Crystal  Space group  Case  Method  Remark  Lowest optical phonon at the zone centre (negative if imaginary) [cm⁻¹]
Nb2 O5  Cmmm  -  PBE  doubtful  -257.3
CaCuNiP2  I-4m2  -  BLYP  -  59.94
Li3FeN2  Ibam  -  MACE-MPA-0 (machine-learned potential)  -  136.9
SiGe  Pmma  +3.6% shear strain between [010] and [100]  GFN1-xTB (tight binding)  -  81.02
CdZn4S5  R3m  -  Stillinger-Weber (force field)  -  46.88
Cu1 Rb5 Se3  P-62m  -  r2SCAN  -  15.90
SrLaGaO4  I4mm  -  PBEsol  -  91.43
Cd1 Mg1 Te5 Zn3  R3m  -  PET-OMat-S (machine-learned potential)  -  23.86
CuAlCr4S8  F-43m  -1.5% biaxial strain in the (001) plane  CHGNet 0.3.0 (machine-learned potential)  -  83.94
LaNbO4  P-4m2  on the lattice of LuNbO4  r2SCAN  -  -218.8
galena (PbS)  Fm-3m  +1.5% uniaxial strain along [001], other dimensions held  PBEsol  -  38.36
As6 Ga5 In1  P3m1  -1% uniaxial strain along [0001]  r2SCAN  -  35.24
Al7 As3 P4  R3m  -  PET-OMat-S (machine-learned potential)  -  46.00
zinc blende Sn0.5Si0.5  -  -3% biaxial strain in the (111) plane  PBEsol  -  354.5
Se1 Sn1 Te1  -  atomically thin sheet  PET-OMAD-S (machine-learned potential)  -  83.39
Ca2ZnP2  I4/mmm  -  PBEsol+D3(BJ)  -  44.57
Bi1 Sb1 Te3  -  atomically thin sheet, +4.5% biaxial strain in its plane  LDA  -  42.97
Al1 Ga1 N1 P1  P3m1  +2.4% uniaxial strain along [11-20], other dimensions held  PBEsol  -  109.3
In1 S1  P-6m2  +3% biaxial strain in the (0001) plane  LDA  -  26.97
hexagonal InN  -  +1.5% uniaxial strain along [1-100]  GFN1-xTB (tight binding)  -  67.61
Cu5 Ni4 Pt1  P4/mmm  -  PBEsol  -  74.40
Co3 Mg1 O4  Pm  -  PET-OMat-S (machine-learned potential)  -  82.71
In2 N4 Sc1 Y1  Pmmm  +3% uniaxial strain along [001], other dimensions held  PET-MAD-S 1.6 (machine-learned potential)  -  101.9
hexagonal Na3Sb  -  +1.6% biaxial strain in the (0001) plane  PBEsol  -  41.99